Computed values

Q: What does LDA give for TaIr3 in No. 194?
A: The density of electronic states g(E) within roughly 0.2 eV on either side of the Fermi level is 0.354 states/eV per atom.

Q: What does WC give for CaZnRuSi2 in No. 119?
A: The density of electronic states g(E) within roughly 0.2 eV on either side of the Fermi level is 0.513 states/eV per atom.